Ta4N5 (tantalum nitride) (space group I4/m), O bound to the Ta vacancy; RPBE on rescaled r2SCAN geometries (remark: not checked against measurements); log10 of the vacancy concentration per host atom required to trap 50% of the O at 100 °C -13.0; log10 of the vacancy concentration per host atom required to trap 50% of the O at 400 °C -7.4; log10 of the vacancy concentration per host atom required to trap 50% of the O at 800 °C -4.8
NiSi2 (nickel silicide) (space group Fm-3m), O bound to the Ni vacancy; RPBE on rescaled r2SCAN geometries (remark: not checked against measurements); log10 of the vacancy concentration per host atom required to trap 50% of the O at 100 °C -13.9; log10 of the vacancy concentration per host atom required to trap 50% of the O at 400 °C -8.0; log10 of the vacancy concentration per host atom required to trap 50% of the O at 800 °C -5.2